DFT results

the (11-20) ordered Mg0.25Cd0.75Te surface in R3m (11.5 Å thick film) was studied in DFT (LDA) (remark: doubtful: it includes the strain energy of another functional's geometry), where its γ_surf equals 0.42 J m⁻².
Ga3PAsSb in Imm2 was studied in MACE-MPA-0 (machine-learned potential), where its volume per atom equals 24.6 A^3/atom.
Within PBE+D3(BJ), a sheet of Sn4Se5S3 in Cm (2 layers) is found to have a ⟨d_NN⟩ of 2.648 Å, a z_max − z_min of the atomic positions of 9.204 Å and a mean interlayer distance of 5.967 Å.
A neutral Au vacancy (V(Au)) in Au2LiNaGe2 in Imm2 (24 atoms per supercell) was studied in DFT-PBE, where its density of states within about 0.4 eV of the Fermi energy equals 0.281 states/eV per atom.
Within DFT (LDA), FeSe in P4/nmm (remark: doubtful) is found to have a density of states within about 0.2 eV of the Fermi energy of 0.746 states/eV per atom and a ⟨v_F⟩ of 2.506 10⁵ m/s.
Within PBE+D3(BJ), an ultrathin sheet of Pt2TiS2Se4 in Cm (thickness of 2 layers) (remark: doubtful) is found to have an E_vac − E_CBM of 5.20 eV.
A neutral S vacancy (V(S)) in YTlS2 in R-3m (28-atom host supercell, chemical potentials taken from the elemental phases) was studied in DFT-PBEsol, where its formation energy equals 3.77 eV.
Within DFT-PBE, an ultrathin sheet of ordered Sn0.5Ge0.5Se in Pmc21 (thickness of 2 layers) is found to have a theoretical min. direct gap of 0.956 eV.